Computed values

With SevenNet-l3i5+D3(BJ) (machine-learned potential), we obtain for Ba2HFCl2 (space group P-4m2, tetragonal) a volume of 23.4 Å³ per atom.